rhombohedral MnNi4Al3 intermetallic (R-3m)
functional: DFT (r2SCAN)
V/N: 12 Å^3/atom

hcp Hf
functional: DFT (r2SCAN)
mass density: 13.26 g/cm³
decomposition energy ΔEd (compound minus competing phases): 0 meV per atom
cohesive energy: 6.36 eV/atom
N(EF): 0.62 per eV per atom
expt.: density = 13.09 g/cm³ (alpha, hcp), cohesive energy = 6.44 eV per atom (hexagonal)

perovskite CaRhO3
functional: DFT (r2SCAN)
shear elastic modulus: 76 GPa
Young modulus: 201 GPa

In6MoO12 (R-3)
functional: perturbation theory (r²SCAN)
ε_inf specified in the AMSET settings: 5.2

Cs2AgInCl6 double perovskite (Fm-3m)
functional: DFT (r2SCAN)
ΔHf: -1.7 eV/atom

hexagonal tantalum selenide (Ta3Se4) (P6_3/m)
functional: DFT (r2SCAN)
net magnetization: 0.0 μB per atom

tetragonal In2AsP (P-4m2), (111) facet
functional: r²SCAN+rVV10
surface energy: 0.9 J/m^2

tetragonal sodium iron silicide (NaFe2Si2) (I4/mmm)
functional: DFT (r2SCAN)
mass density: 4.33 g/cm³
decomposition energy ΔEd (compound minus competing phases): 202 meV per atom
cohesive energy: 3.97 eV/atom
N(EF): 0.43 per eV per atom

orthorhombic MgPd6Ga intermetallic (Cmmm), (221) facet
functional: DFT (r2SCAN)
workfunction: 4.7 eV

tetragonal mercury cadmium gallium selenide (HgCd4Ga2Se8) (I-4m2), temperature: 600, bands: hse06, carriers: electrons, doping: 19
functional: derived from AMSET without the carriers' screening of phonons (r²SCAN's bands fitted to HSE06's, with spin-orbit coupling), and from the phonons' Boltzmann equation (r²SCAN+rVV10)
dimensionless figure of merit at 600 K, optimised over electron concentration, with the phonon thermal conductivity scaled from 300 K: 0.213

Ag2MgSiSe4 (Pc), temperature: 600, bands: hse06, carriers: electrons, doping: 19
functional: perturbation theory (r²SCAN)
ε_inf specified in the AMSET settings: 6.0

monoclinic Zn3SbI3 (Pm)
functional: r²SCAN+rVV10
mass density: 5.00 g/cm³
decomposition energy ΔEd (compound minus competing phases): 13 meV per atom
cohesive energy: 2.18 eV/atom

CaCu2O4 (I41/a)
functional: AMSET without the carriers' screening of phonons (r²SCAN's bands fitted to HSE06's, with spin-orbit coupling)
fraction of electron scattering due to polar phonons in the pure crystal at 900 K: 97 %
n-type power factor anisotropy at 900 K (AMSET, best-axis peak over worst-axis value at the same doping): 1.1
maximum n-type power factor along the best axis at 900 K (AMSET): 7.8 μW/(cm K²)
electrical conductivity at an electron concentration of 10¹⁹ cm⁻³ and 900 K (AMSET): 5 S/cm
AMSET-calculated mobility at 900 K for an electron concentration of 10¹⁹ cm⁻³: 3 cm²/(V s)

rhombohedral calcium bismuth telluride (CaBi2Te4) (R-3m)
functional: r²SCAN+rVV10
static k value: 37

In2GeS (I-42d)
functional: DFT (r2SCAN)
mass density: 4.99 g/cm³
decomposition energy ΔEd (compound minus competing phases): 16 meV per atom
cohesive energy: 3.25 eV/atom

tetragonal ZrNbSn intermetallic (I4/mmm), (001) facet
functional: DFT (r2SCAN)
surface energy: 1.3 J/m^2